Ce3InS6 (P21212): calculated and measured properties

Density: calculated: r²SCAN 5.16 g/cm³ | measured: 5.18 g/cm³ (La3InS6 type, directly measured density)